Computed values

compound & space group & system & theory & remark & result \\
\hline
delta-Al3Ni2 & - & (11-20) facet, film 4.0 angstroms in thickness & r2SCAN+rVV10 & - & γ_surf 2.0 J/m^2 \\
C14 Laves phase TaCo2 & - & Sc substituting for Ta (Sc(Ta)), on 1 of 12 sublattice sites & r²SCAN & - & substitution energy E_sub -0.2 eV \\
Ta6AlGe & #200 & neutral C interstitial (C(i)), supercell of 32 atoms & rev-vdW-DF2 & - & electronic DOS in a window of about ±0.4 eV centered on the Fermi energy 0.910 states/eV per atom \\
Ba2Ti5O9 & P4/mmm & neutral O vacancy (site 1 of 4), 32-atom cell, from the pure elements & r²SCAN & - & formation enthalpy 7.1 eV \\
ordered Cd0.625Hg0.375S & #156 & I substituting for S (I(S)) (site 3 of 8), on 1 of 24 sublattice sites & GGA-PBEsol & - & substitution energy E_sub 0.4 eV \\
Ba2MgBi2 & #36 & (110) facet, film 19.2 angstroms in thickness & GGA-PBEsol & - & IP 2.9 eV \\
K3MoO3F3 & R3 & Ta substituting for Mo, 25% Ta & r2SCAN+rVV10 & - & calculated largest spacing between adjacent energy levels near the Fermi level 3.494 eV; calculated energy gap between occupied and unoccupied states 0.619 eV \\
Ge2SnN4 & R3m & - & GGA-PBEsol & - & Debye temperature from elastic wave velocities 633.7 K \\
Sc4BBr3Cl2 & #12 & (010) facet, film 7.2 angstroms in thickness & HSE & doubtful & calculated min. direct gap 0.423 eV \\
VNbO4 & #51 & Co substituting for vanadium (Co(V)), on 1 of 4 sublattice sites & HSE & doubtful: it includes the strain energy of another functional's geometry & substitution energy E_sub 3.1 eV \\
Ti3Ni & #223 & Zn substituting for Ni (Zn(Ni)), on 1 of 8 sublattice sites & DFT-LDA & - & electronic DOS in a window of about ±0.4 eV centered on the Fermi energy 1.324 states/eV per atom \\
CsRbHgTe & #216 & neutral Cs antisite on the Rb site (Cs(Rb)), supercell size: 32 atoms, reference: pure elements & r²SCAN & - & formation enthalpy -0.1 eV \\